Task: estimate the PBEsol on HSE06 geometries result for an O vacancy with added F (charge +1; 2.8 Å into the amorphous In3GaZn2O8 from the interface; nearest its centre are F at 0.0 Å, In at 2.1 Å and Ga at 2.2 Å) in a stack of non-crystalline HfO2 layer over a non-crystalline In3GaZn2O8 underlayer (remark: atoms' shifts narrowly missed their lab check; one small model of the interface).
Answer: initial-state In 3d binding-energy shift caused by the defect (one atom 2.1 Å from the defect's centre) 0.53 eV, initial-state Ga 2p binding-energy shift caused by the defect (one atom 2.2 Å from the defect's centre) 0.47 eV, initial-state In 3d binding-energy shift caused by the defect (one atom 2.3 Å from the defect's centre) 0.33 eV, initial-state Ga 2p binding-energy shift caused by the defect (one atom 2.4 Å from the defect's centre) 0.42 eV, initial-state O 1s binding-energy shift caused by the defect (one atom 2.5 Å from the defect's centre) 0.60 eV and initial-state O 1s binding-energy shift caused by the defect (one atom 2.6 Å from the defect's centre) 0.39 eV